DFT results

At the r2SCAN+U level, Ra2V3O9 in #9 shows a net magnetic moment of 0.0 μB per atom.

According to r2SCAN+rVV10, SrAg2BiSb in #129 has a net magnetic moment of 0.0 μB per atom.